interstitial H in non-crystalline In-Nb oxide of metal ratio In:Nb = 5:1, averaged over sites by HSE06 (relaxed in HSE06) (remark: a learned potential made the glass; not checked against measurements) => lowest single-hop oxygen-to-oxygen proton migration barrier, charge +1 0.66 eV
substitutional Cl at the O site in a-InGaZnO with In:Ga:Zn = 1:3:6, averaged over sites by HISS (remark: a learned potential made the glass; not checked against measurements; a lower hop is often missed; one hop doesn't show how mobile it is; the sites that gave a value needn't be typical) => minimum single-hop activation energy for Cl migration, q = +1 1.28 eV
one H sitting in an O vacancy of amorphous In-Ta oxide having In:Ta = 5:1, averaged over sites by HSE06 (remark: a learned potential made the glass; not checked against measurements; in r2SCAN it would probably ionise first at some sites) => minimum one-step diffusion barrier for H hopping between metal neighbors in the +1 charge state 1.18 eV, lowest saddle-point energy relative to the metal-bound H state for a single hop to a hydroxyl, q = +1 1.21 eV
H interstitial in amorphous In-Ga-Sn-O (In:Ga:Sn = 4:1:1), averaged over sites by HSE06 (remark: a learned potential made the glass; not checked against measurements; in r2SCAN it would probably ionise first at most sites) => minimum one-step diffusion barrier for H hopping between metal neighbors in the -1 charge state 0.84 eV
interstitial H in non-crystalline In-Si oxide of metal ratio In:Si = 5:1, averaged over sites by HSE06 (relaxed in HSE06) (remark: a learned potential made the glass; not checked against measurements) => lowest single-hop oxygen-to-oxygen proton migration barrier, charge +1 0.70 eV
H interstitial in amorphous In-Hf-Zn-O (In:Hf:Zn = 3:1:2), averaged over sites by r2SCAN (remark: a learned potential made the glass; not checked against measurements) => lowest single-hop oxygen-to-oxygen proton migration barrier, charge +1 0.65 eV
interstitial N2 in amorphous InGaZnO_x (In:Ga:Zn = 1:4:1), mean across sites adjacent to voids by DD-PBE0 (remark: a learned potential made the glass; not checked against measurements; a lower hop is often missed; one hop doesn't show how mobile it is; the sites that gave a value needn't be typical) => smallest site-to-site hopping barrier of N2 (one hop, charge 0) 1.92 eV
interstitial H in amorphous In-W oxide (In:W = 14:1), mean over sites by HSE06 (remark: a learned potential made the glass; not checked against measurements) => lowest single-hop oxygen-to-oxygen proton migration barrier, charge +1 0.60 eV
interstitial O in amorphous In-Ga-Zn oxide (In:Ga:Zn = 1:1:2), mean over sites by HSE06 (remark: a learned potential made the glass; not checked against measurements; it may sooner change its charge at some sites; a lower hop is often missed) => lowest single-hop barrier (charge -2, the spare oxide ion moves on) 0.90 eV
interstitial O in amorphous In-Ga oxide (In:Ga = 2:1), mean over sites by DD-PBE0 (remark: a learned potential made the glass; not checked against measurements; it may sooner change its charge at some sites; a lower hop is often missed) => lowest single-hop barrier (charge -2, the spare oxide ion moves on) 0.82 eV
an O vacancy holding two H in amorphous In-Ga oxide (In:Ga = 1:1), mean over sites by r2SCAN (remark: a learned potential made the glass; not checked against measurements) => minimum one-step diffusion barrier for H hopping between metal neighbors in the 0 charge state 1.06 eV
substitutional F on the O site in amorphous Ga-Zn-O (Ga:Zn = 2:1), averaged over sites by HISS (remark: a learned potential made the glass; not checked against measurements; a lower hop is often missed; one hop doesn't show how mobile it is) => minimum single-hop activation energy for F migration, q = +1 1.69 eV
interstitial N2 in a-InGaZnO4, mean across sites adjacent to voids by r2SCAN (remark: a learned potential made the glass; not checked against measurements; a lower hop is often missed; one hop doesn't show how mobile it is) => smallest site-to-site hopping barrier of N2 (one hop, charge 0) 1.63 eV
chlorine interstitial in a-In2O3, averaged over sites by HISS (remark: a learned potential made the glass; not checked against measurements; a lower hop is often missed; one hop doesn't show how mobile it is) => minimum single-hop activation energy for Cl migration, q = -1 1.86 eV
interstitial F in amorphous In-Ga-Zn oxide (In:Ga:Zn = 1:3:2), mean over sites by HSE06 (remark: a learned potential made the glass; not checked against measurements; a lower hop is often missed; one hop doesn't show how mobile it is) => minimum single-hop activation energy for F migration, q = -1 1.13 eV
oxygen vacancy (V_O) in amorphous indium aluminum oxide with In:Al = 2:1, averaged over 3 O sites, each coordinated by 3 In by HSE06 (remark: a learned potential made the glass; not checked against measurements) => lowest single-hop barrier, charge +2, vacancy moving 0.59 eV
interstitial H in non-crystalline In-Ti oxide of metal ratio In:Ti = 5:1, averaged over sites by HSE06 (relaxed in HSE06) (remark: a learned potential made the glass; not checked against measurements; only 6 of 18 sites gave a value) => lowest saddle-point energy relative to the metal-bound H state for a single hop to a hydroxyl, q = -1 0.98 eV
interstitial H in non-crystalline In-Y oxide of metal ratio In:Y = 5:1, averaged over sites by HSE06 (relaxed in HSE06) (remark: a learned potential made the glass; not checked against measurements) => lowest single-hop oxygen-to-oxygen proton migration barrier, charge +1 0.68 eV